Crystal; Symmetry; Functional; Result
CsV3Br12; R3c; r2SCAN+U+rVV10; DOS at the Fermi level 0.69 per eV per atom
Ba-Ir-Ga compound Ba2IrGa6; #164; r2SCAN; "Ba 5p PDOS per atom integrated over occupied states 5.9; Ba 5p-band center vs. EF (occupied states) -13.59 eV; Ir 5d PDOS per atom integrated over occupied states 8.1; Ir 5d-band center vs. EF (occupied states) -2.87 eV; Ga 4s PDOS per atom integrated over occupied states 1.3; Ga 4s-band center vs. EF (occupied states) -5.83 eV"
rubidium silver plutonium oxide Rb2AgPu3O12; #166; r2SCAN; cell volume per atom 17.4 Å^3/atom
La-Ir-Zn compound La4Ir2Zn; #8; r2SCAN; "La 5d PDOS per atom integrated over occupied states 2.2; La 5d-band center vs. EF (occupied states) -2.06 eV; La 4f PDOS per atom integrated over occupied states 0.2; La 4f-band center vs. EF (occupied states) -1.99 eV; Ir 5d PDOS per atom integrated over occupied states 8.0; Ir 5d-band center vs. EF (occupied states) -2.60 eV"